compound & symmetry & case & method & remark & result \\
\hline
rutile tin dioxide & - & nitrogen–zinc defect pair (NO–ZnSn), in its lowest form at each charge & HSE06 & the supercell may bias an open shell's anisotropy; not checked against measurements & dE_f/dε for biaxial strain in the (001) plane, tension positive, q = 0 17 meV/%; strain derivative of the defect formation energy for uniaxial stress along [100] (tensile strain positive), charge state 0, minimum over defect orientations -36 meV/%; dE_f/dε for uniaxial stress ∥ [100] (ε > 0 in tension, q = 0, max. over orientations) 43 meV/% \\
Si3H8* → SiH3SiH2* + SiH3* step on Si-terminated Mo3Si(110) already holding 3.7 N(CH3)2* per nm² & - & 1.35 nm² cell & RPBE//rev-vdW-DF2 & not checked against measurements; the layer rearranges into a higher form than its reference, and a lower one may exist; an adsorbate has partly split; the search may have missed a lower arrangement of the layer & reaction energy with each species adsorbed separately -0.39 eV \\
fluorinated m-HfO2(-111) with 18.3 F/nm² & - & ligand transfer F* + SiH4 → H* + SiH3F, which hands H to a top Hf atom (originally bonded to 5 F and 3 O), 1.31 nm² cell & r²SCAN+rVV10 & the starting site has a lower form; the surface is metastable, as it has a lower form & zero-point vibrational energy correction to the barrier from the adsorbed state 0.05 eV; change in zero-point energy from the separated reactants to the transition state 0.10 eV; zero-point correction to the adsorption energy before reaction 0.06 eV \\
a free-standing (001) film of 6 cation layers cut from monoclinic (P21/c) ZrO2 & - & 2×1 cell, bare, doped with 1 Sr for Zr and 1 O vacancy per 54 Å² cell, dopants in the middle layers & r²SCAN on r²SCAN+rVV10 geometries & not checked against measurements; the doped film is only metastable & dopant solution energy (rocksalt SrO consumed, monoclinic ZrO2 formed) 1.055 eV per Sr; size of the change in the vacuum-level discontinuity caused by doping 0.58 eV \\
wurtzite aluminum nitride & - & substitutional tungsten impurity at the aluminum site (WAl), charge +2, 1 unpaired electron & r2SCAN & the force constants are rough & on-site force constant of W along the softest direction 25.0 eV/Å²; on-site force constant of W along the intermediate principal axis 33.8 eV/Å²; on-site IFC of W (stiffest axis) 38.4 eV/Å² \\
Ga(CH3)3 adsorbed on the clean TiC(100) surface & - & coverage 0.82 per nm², intact & rev-vdW-DF2 & the same calculation in r2SCAN+rVV10 missed its lab check; at best metastable, as a reacted form is lower in r2SCAN+rVV10 & E_ad (negative values indicate attraction to the surface) -1.29 eV \\
CH3CH2OH* → CH3CHOH* + H* on Ru(0001) precovered with 1.3 cod nm⁻² & - & 1.59 nm² cell, cod: 1,5-cyclooctadiene & r²SCAN+rVV10//rev-vdW-DF2 & the same calculation in rev-vdW-DF2 missed its lab check on clean surfaces' barriers & barrier height from the adsorbed reactant to the transition state 0.77 eV; activation barrier for the back reaction starting from separately adsorbed products 1.02 eV \\
a-GeSe & - & reaction Ge-Se + H2O → Ge-OH + H-Se of one molecule with one Ge-Se bond, at one 2.43 Å bond picked for a low transition state, with the attacked Ge bonded to 2 Se and 2 Ge, and the leaving Se to 2 Ge at an angle of 94° to the bond & transition-state theory on r²SCAN+rVV10 & not checked against measurements; a learned potential made the glass; the highest of 2 saddles; no tunnelling or back reaction & log10 of the frequency factor in s⁻¹ at 900 °C, zero-point term included 12.7 \\
SiI2CH3 surface species on C54-TiSi2(131) with Si and Ti in the outermost layer (axis lengths a < b < c) & - & - & r²SCAN+rVV10//rev-vdW-DF2 & the same calculation in rev-vdW-DF2 missed its lab check; some starts fell apart, so it may be short-lived & reaction energy of formation from gaseous CH4, SiH4, HI and H2 -3.77 eV \\
the reaction CF2C(O)CC(CF3)O* → CF3C(O)CC(CF)O* + F* on Al/Cu-terminated θ-CuAl2(101) & - & - & harmonic transition-state theory on RPBE//rev-vdW-DF2 & the surface itself rearranges & log10(k_f/s⁻¹) at 200 °C 6.8; log10(k_f/s⁻¹) at 300 °C 7.9; log10(k_f/s⁻¹) at 400 °C 8.6; lg(k_rev/s⁻¹) at 300 °C, site-normalised, unit coverages -3.5 \\
the reaction N2O* → NO* + N* on Rh(111) precovered with 3.0 CH2CHCH2 per nm² & - & 1.01 nm² cell & harmonic transition-state theory on RPBE//rev-vdW-DF2 & - & lg(k_rev/s⁻¹) at 300 °C, site-normalised, unit coverages -3.8; log10 of the reactive sticking coefficient at 300 °C, neglecting site blocking by the layer -10.7 \\
amorphous In-Ga-Zn oxide (In:Ga:Zn = 3:2:1) & - & O atom (of a hydroxyl; neighbours Ga at 1.88 Å (which has 4 O), Zn at 2.07 Å (5 O); H at 0.969 Å; 0.97 Å from the defect) at interstitial H (charge +1; as a hydroxyl; nearest metals Ga at 2.4 Å, Zn at 2.5 Å, Ga at 2.8 Å, Zn at 2.9 Å and Ga at 3.1 Å), 1 eV broadening, energy scale calibrated to ZnO's measured peak & r²SCAN with half a core hole & not checked against measurements; a learned potential made the glass & O K-edge peak absorption cross section (single peak) 1.25 Mb \\
isolated Sb adatom at the B-type step (triangular microfacet) on Ag(111) & - & - & transition-state theory on r²SCAN+rVV10 & this method missed its lab check on barriers; the prefactor is assumed, and may be tenfold off & per-path rate constant for interlayer exchange down the step at 25 °C 7.7e+10 s⁻¹ \\
Ti (titanium) & P63/mmc & Rh dissolved & RPBE on r²SCAN geometries & the same calculation in r2SCAN missed its lab check & equilibrium E_a for interstitial diffusion, from the ground-state site 1.77 eV \\
reactant complex of the gas-phase reaction Mo(MeCp)(CO)(NO) + SiF(OH)(OSiH3)2 → MoH(OSiF(OSiH3)2)(MeCp)(CO)(NO) & - & singlet; second reactant: a molecular model of a silanol beside a fluoride; surface modeled: silica & ωB97M-V//ωB97X-D3(BJ) & not checked against measurements & enthalpy relative to the separated reactants at 298 K -168.7 kJ mol⁻¹ \\
BN (boron nitride) & - & primary knock-on nitrogen atom, hexagonal BN structure, bonded to 3 B, 192-atom cell at 0 K, at r2SCAN+rVV10's lattice, kicked about 3° off [0001], 88° from pointing at a bonded neighbour, on a line that passes 0.2 Å from the B atom 3.2 Å ahead, one trajectory after a recoil of 32.6 eV & r²SCAN molecular dynamics & - & distance between the recoiling atom and its original site 25.64 fs into the recoil 2.33 Å; distance between the recoiling atom and its original site 39.73 fs into the recoil 2.58 Å; distance between the recoiling atom and its original site 58.74 fs into the recoil 2.97 Å; distance between the recoiling atom and its original site 87.69 fs into the recoil 2.76 Å; distance between the recoiling atom and its original site 132.08 fs into the recoil 2.31 Å; distance between the recoiling atom and its original site 195.69 fs into the recoil 2.69 Å \\